Calculated properties

ordered Rb2.5Na0.5Bi [P63/mmc] was studied in r2SCAN+rVV10, where its mean atoms-in-molecules (AIM) charge on Rb equals 0.68 e, its mean atoms-in-molecules (AIM) charge on Na equals 0.68 e and its mean atoms-in-molecules (AIM) charge on Bi equals -2.03 e. Within DFT-r2SCAN, VMnGa [P63/mmc] is found to have a mean atoms-in-molecules (AIM) charge on V of 0.73 e, a mean atoms-in-molecules (AIM) charge on Mn of 0.09 e and a mean atoms-in-molecules (AIM) charge on Ga of -0.81 e. Within DFT-r2SCAN, ScCo2Si3 [C2/m] is found to have a mean atoms-in-molecules (AIM) charge on Sc of 1.62 e, a mean atoms-in-molecules (AIM) charge on Co of -0.88 e and a mean atoms-in-molecules (AIM) charge on Si of 0.05 e. Within DFT-r2SCAN, Cu6Au5Zn [Immm] is found to have a mean atoms-in-molecules (AIM) charge on Cu of 0.29 e, a mean atoms-in-molecules (AIM) charge on Au of -0.44 e and a mean atoms-in-molecules (AIM) charge on Zn of 0.46 e. BaRh2Sn2 [P4/nmm] was studied in DFT-r2SCAN, where its mean atoms-in-molecules (AIM) charge on Ba equals 1.27 e, its mean atoms-in-molecules (AIM) charge on Rh equals -0.88 e and its mean atoms-in-molecules (AIM) charge on Sn equals 0.24 e. Within r2SCAN+rVV10, KLiZn2Cl6 [C2/c] is found to have a mean atoms-in-molecules (AIM) charge on K of 0.86 e, a mean atoms-in-molecules (AIM) charge on Li of 0.90 e, a mean atoms-in-molecules (AIM) charge on Zn of 1.20 e and a mean atoms-in-molecules (AIM) charge on Cl of -0.69 e. MnCo2 [Fd-3m] was studied in DFT-r2SCAN, where its mean atoms-in-molecules (AIM) charge on Mn equals 0.63 e and its mean atoms-in-molecules (AIM) charge on Co equals -0.32 e. Y4NiZn [F-43m] was studied in DFT-r2SCAN, where its mean atoms-in-molecules (AIM) charge on Y equals 1.09 e, its mean atoms-in-molecules (AIM) charge on Ni equals -2.44 e and its mean atoms-in-molecules (AIM) charge on Zn equals -1.53 e. Within DFT-r2SCAN, NiInSn3 [C2/m] is found to have a mean atoms-in-molecules (AIM) charge on Ni of -0.59 e, a mean atoms-in-molecules (AIM) charge on In of 0.26 e and a mean atoms-in-molecules (AIM) charge on Sn of 0.11 e. Y2Au3Zn4Al [P-4m2] was studied in DFT-r2SCAN, where its mean atoms-in-molecules (AIM) charge on Y equals 1.79 e, its mean atoms-in-molecules (AIM) charge on Au equals -1.44 e, its mean atoms-in-molecules (AIM) charge on Zn equals -0.10 e and its mean atoms-in-molecules (AIM) charge on Al equals 1.13 e. Within r2SCAN+U, Bi2V3(PO4)6 [P1] is found to have a mean atoms-in-molecules (AIM) charge on Bi of 2.12 e, a mean atoms-in-molecules (AIM) charge on V of 2.32 e, a mean atoms-in-molecules (AIM) charge on P of 3.89 e and a mean atoms-in-molecules (AIM) charge on O of -1.44 e. La2Pd4GaGe3 [P-4m2] was studied in DFT-r2SCAN, where its mean atoms-in-molecules (AIM) charge on La equals 1.61 e, its mean atoms-in-molecules (AIM) charge on Pd equals -0.78 e, its mean atoms-in-molecules (AIM) charge on Ga equals 0.21 e and its mean atoms-in-molecules (AIM) charge on Ge equals -0.10 e. Y3Nb3Ru10B4 [Amm2] was studied in DFT-r2SCAN, where its mean atoms-in-molecules (AIM) charge on Y equals 1.62 e, its mean atoms-in-molecules (AIM) charge on Nb equals 1.24 e, its mean atoms-in-molecules (AIM) charge on Ru equals -0.72 e and its mean atoms-in-molecules (AIM) charge on B equals -0.36 e. Within DFT-r2SCAN, LaRuIn [C2/m] is found to have a mean atoms-in-molecules (AIM) charge on La of 1.30 e, a mean atoms-in-molecules (AIM) charge on Ru of -1.10 e and a mean atoms-in-molecules (AIM) charge on In of -0.20 e. YSc3Rh2 [Pmc21] was studied in DFT-r2SCAN, where its mean atoms-in-molecules (AIM) charge on Y equals 1.50 e, its mean atoms-in-molecules (AIM) charge on Sc equals 1.38 e and its mean atoms-in-molecules (AIM) charge on Rh equals -2.82 e. Within DFT-r2SCAN, MnRhPtGa [I-4m2] is found to have a mean atoms-in-molecules (AIM) charge on Mn of 0.95 e, a mean atoms-in-molecules (AIM) charge on Rh of -0.57 e, a mean atoms-in-molecules (AIM) charge on Pt of -1.03 e and a mean atoms-in-molecules (AIM) charge on Ga of 0.65 e. Within r2SCAN+rVV10, Sr2ZnBi2 [Pbcm] is found to have a mean atoms-in-molecules (AIM) charge on Sr of 1.41 e, a mean atoms-in-molecules (AIM) charge on Zn of -0.01 e and a mean atoms-in-molecules (AIM) charge on Bi of -1.40 e. Within DFT-r2SCAN, LaRhPtGe2 [P4/nmm] is found to have a mean atoms-in-molecules (AIM) charge on La of 1.64 e, a mean atoms-in-molecules (AIM) charge on Rh of -0.65 e, a mean atoms-in-molecules (AIM) charge on Pt of -1.32 e and a mean atoms-in-molecules (AIM) charge on Ge of 0.17 e. ZnInGaBr4 [P21/m] was studied in r2SCAN+rVV10, where its mean atoms-in-molecules (AIM) charge on Zn equals 1.00 e, its mean atoms-in-molecules (AIM) charge on In equals 0.77 e, its mean atoms-in-molecules (AIM) charge on Ga equals 0.69 e and its mean atoms-in-molecules (AIM) charge on Br equals -0.61 e. ordered K0.5Li0.5I [Cmcm] was studied in r2SCAN+rVV10, where its mean atoms-in-molecules (AIM) charge on K equals 0.84 e, its mean atoms-in-molecules (AIM) charge on Li equals 0.89 e and its mean atoms-in-molecules (AIM) charge on I equals -0.87 e. Within DFT-r2SCAN, Pt5AgZn6 [Cmmm] is found to have a mean atoms-in-molecules (AIM) charge on Pt of -0.72 e, a mean atoms-in-molecules (AIM) charge on Ag of -0.07 e and a mean atoms-in-molecules (AIM) charge on Zn of 0.61 e. Within DFT-r2SCAN, Y2Ni3AuGa4 [P-4m2] is found to have a mean atoms-in-molecules (AIM) charge on Y of 1.75 e, a mean atoms-in-molecules (AIM) charge on Ni of -0.68 e, a mean atoms-in-molecules (AIM) charge on Au of -1.09 e and a mean atoms-in-molecules (AIM) charge on Ga of -0.09 e. Within DFT-r2SCAN, Ba3CaPt [Pm-3m] is found to have a mean atoms-in-molecules (AIM) charge on Ba of 0.94 e, a mean atoms-in-molecules (AIM) charge on Ca of -1.04 e and a mean atoms-in-molecules (AIM) charge on Pt of -1.79 e. Within r2SCAN+U, Fr2CrH4F10 [P21/c] is found to have a mean atoms-in-molecules (AIM) charge on Fr of 0.97 e, a mean atoms-in-molecules (AIM) charge on Cr of 2.33 e, a mean atoms-in-molecules (AIM) charge on H of 0.75 e and a mean atoms-in-molecules (AIM) charge on F of -0.73 e.